Simulation summary

crystal  space group  method  result
trigonal GaPmTeO₆  P3̄1c, #163  r2SCAN  heat of formation -2.22 eV per atom
orthorhombic Ru₂Tb₃Ge₃  Cmcm, #63  r2SCAN  stiffness coefficient c11 194 GPa; stiffness coefficient c12 86.8 GPa; stiffness coefficient c13 61.8 GPa; stiffness coefficient c22 158 GPa; stiffness coefficient c23 59.1 GPa; stiffness coefficient c33 205 GPa
trigonal In₂Zr₈C₃N₃  P3̄m1, #164  r2SCAN  mean Bader charge on zirconium atoms 1.76 e; mean Bader charge on indium atoms -0.96 e; mean Bader charge on carbon atoms -2.09 e; mean Bader charge on nitrogen atoms -1.98 e
Hf2AuAl3  Fmmm  r2SCAN  N(EF) including spin-orbit coupling 0.28 per eV per atom
orthorhombic C₈H₇F₃O  P2₁2₁2₁, #19  r2SCAN+rVV10  mean Bader basin volume V_Bader of C 9.5 Å^3; mean Bader basin volume V_Bader of H 6.0 Å^3; mean Bader basin volume V_Bader of O 15.3 Å^3; mean Bader basin volume V_Bader of F 15.1 Å^3
triclinic Tl₂Mn(H₂P₂O₇)₂·2H₂O  P1̄, #2  HSE06  calculated minimum vertical gap between the valence and conduction bands 5.08 eV; calculated band gap including spin-orbit coupling 4.70 eV
orthorhombic Nd₃Si₂O₈Cl  Pnma, #62  r2SCAN  mean Bader charge on neodymium atoms 2.27 e; mean Bader charge on silicon atoms 3.30 e; mean Bader charge on oxygen atoms -1.58 e; mean Bader charge on chlorine atoms -0.78 e
Sc2PdCuAl4  Amm2  r2SCAN  Im ε_inter at ħω = 3 eV 13; Im ε_inter at ħω = 5 eV 13
monoclinic Al₂ZnCl₈  C2/m, #12  r2SCAN+rVV10  heat of formation -1.70 eV per atom
tetragonal Zn₂Ag₂Y  I4/mmm, #139  r2SCAN  R(450 nm) 50 %; R(550 nm) 74 %; R(633 nm) 80 %; R(650 nm) 82 %
C5H11MnNO6  Cc  HSE06  calculated minimum vertical gap between the valence and conduction bands 4.96 eV
cubic Cr₄MoNb  F4̄3m, #216  r2SCAN  R(450 nm) 63 %; R(550 nm) 63 %; R(633 nm) 64 %; R(650 nm) 64 %
Zn6Ga8Al  P-31m  r2SCAN  calculated VBM–CBM gap 0.00 eV
monoclinic CoZr₂Si₂  C2/m, #12  r2SCAN  bulk modulus B0 160 GPa
tetragonal Al₈Mn₄Yb  I4/mmm, #139  r2SCAN  relative change in magnetic moment per unit volumetric strain, (dM/M)/(dV/V) 1.43; bulk modulus 88.8 GPa
C20H17NO  P-1  r2SCAN+rVV10  mean Bader basin volume V_Bader of C 10.5 Å^3; mean Bader basin volume V_Bader of H 6.4 Å^3; mean Bader basin volume V_Bader of O 17.7 Å^3; mean Bader basin volume V_Bader of N 14.4 Å^3
monoclinic SnNa₃Si₃O₉F  C2/m, #12  r2SCAN  K/μ 2.79; longitudinal elastic wave velocity (vl) 5.77 km/s; vt 2.84 km/s; average sound velocity 3.19 km/s; TD 402 K; κ_min 1.1 W m⁻¹ K⁻¹
tetragonal SnZn₃Ba₂Ge₄  P4̄m2, #115  r2SCAN  Im ε_inter at ħω = 0.5 eV 24; Im ε_inter at ħω = 0.75 eV 14; Im ε_inter at ħω = 1 eV 16; Im ε_inter at ħω = 1.25 eV 22; Im ε_inter at ħω = 1.5 eV 22; Im ε_inter at ħω = 2 eV 23
C15H15Hf  P63/m  r2SCAN+rVV10  m(Hf) 0.34 μB
CaAg2Ge2  P4/nmm  r2SCAN  bare Drude plasma energy 5.14 eV; minimum unscreened plasma energy over polarizations 4.58 eV; lowest plasmon frequency 12.84 eV; plasmonic figure of merit −ε′/ε″ at 633 nm 1.2; solar absorptance αs (opaque) 33 %; T_vis of a 10 nm film 53 %
La3Mo4O16F  P-1  r2SCAN  shortest Mo–O bond length 1.74 Å; shortest La–O bond length 2.41 Å; shortest La–F bond length 2.44 Å
tetragonal InCu₂Pd₉  P4/mmm, #123  r2SCAN  mean Bader charge on palladium atoms -0.17 e; mean Bader charge on copper atoms 0.31 e; mean Bader charge on indium atoms 0.86 e
monoclinic ScLa₂Tl₃S₆  C2/m, #12  HSE06  calculated VBM–CBM gap 2.06 eV
orthorhombic Al₃Zn₈Ba₃  Immm, #71  r2SCAN  N(EF) 0.46 per eV per atom